Simulation summary

* BiCuF₈ (space group C2/m, #12): HSE06+D3 calculated bandgap 2.82 eV
* ZnCo₂N₂ (space group P3̄m1, #164), (011̄1)-oriented surface, no spin: r2SCAN specific surface energy 0.88 J m-2
* CaSn₂O₃ (space group Pnma, #62): G0W0 with spin-orbit coupling calculated bandgap 2.71 eV
* magnesium orthovanadate (space group Cmce, #64): HSE06 calculated bandgap 4.98 eV; vs measured: optical gap 3.85 eV (fundamental absorption boundary, optical absorption)
* BiCdO₂I (space group P4mm, #99), (001)-oriented surface: r²SCAN+D4 (remark: may be polar) specific surface energy 0.78 J m-2
* Pb₅Sn₅Se₉S (space group Cm, #8): vdW-DF3-opt2 formation energy from the elements -0.49 eV/atom
* AlZrF₇ (space group P2₁/c, #14), (112̄)-oriented surface, another cut: r2SCAN specific surface energy 0.71 J m-2
* HfZrOsIn₂ (space group I4mm, #107): r2SCAN net magnetic moment μ 0.00 μ_B/atom